dissociative electron attachment to gas-phase Ni(CO)(PF₃) producing Ni(CO)⁻ and PF₃ / ωB97M-V//ωB97X-D3(BJ) (remark: not checked against measurements) / thermochemical onset at 0 K 1.15 eV
gas-phase dissociative electron attachment e⁻ + InCl3(NHMe2) → InCl3⁻ + HNMe2 / ωB97M-V//ωB97X-D3(BJ) (remark: not checked against measurements) / thermochemical onset at 0 K -0.91 eV
gas-phase dissociative electron attachment e⁻ + AlMeCl → AlCl + CH3⁻ / B2GP-PLYP-D3(BJ)//ωB97X-D3(BJ) (remark: not checked against measurements) / thermochemical onset at 0 K 1.48 eV
Br-loss channel forming AlI⁻ in DEA to gaseous AlBrI / ωB97M-V//ωB97X-D3(BJ) (remark: not checked against measurements) / thermochemical onset at 0 K 1.86 eV
gas-phase dissociative ionization e⁻ + Ga(tBu)2 → Ga(tBu) + tBu⁺ + 2 e⁻ / PBE0-D3(BJ)//ωB97X-D3(BJ) (remark: not checked against measurements) / thermochemical onset at 0 K 7.69 eV
CO⁺ + Mo(CO)₄(N₂) + 2e⁻ fragmentation channel of gas-phase Mo(CO)₅(N₂) under electron impact / B2GP-PLYP-D3(BJ)//ωB97X-D3(BJ) (remark: not checked against measurements) / thermochemical onset at 0 K 15.74 eV
the gas-phase dissociative ionization e⁻ + BCl(OEt) → BCl + OEt⁺ (rearranged) + 2 e⁻ / r2SCAN-D4//ωB97X-D3(BJ) (remark: not checked against measurements) / thermochemical onset at 0 K 10.75 eV
gas-phase dissociative electron attachment e⁻ + RhMe2 → RhMe⁻ + CH3 / B2GP-PLYP-D3(BJ)//ωB97X-D3(BJ) (remark: not checked against measurements; spin-contaminated) / thermochemical onset at 0 K 1.71 eV
gas-phase ion-pair formation e⁻ + Si(OMe)3(O2CH) → Si(OMe)2(O2CH)⁺ + OCH3⁻ + e⁻ / B2GP-PLYP-D3(BJ)//ωB97X-D3(BJ) (remark: not checked against measurements) / thermochemical onset at 0 K 9.50 eV
CFBr₂⁺ formation from gas-phase CF₂Br₂ (e⁻ + CF₂Br₂ → CFBr₂⁺ + F + 2e⁻) / ωB97M-V//ωB97X-D3(BJ) / thermochemical onset at 0 K 12.83 eV
O-loss channel forming SCl₂⁻ in DEA to gaseous SOCl₂ / B2GP-PLYP-D3(BJ)//ωB97X-D3(BJ) (remark: not checked against measurements) / thermochemical onset at 0 K 2.23 eV
the gas-phase dissociative ionization e⁻ + Ru(EtCp)Et → RuEt⁺ (rearranged) + EtCp + 2 e⁻ / PBE0-D3(BJ)//ωB97X-D3(BJ) (remark: not checked against measurements) / thermochemical onset at 0 K 10.78 eV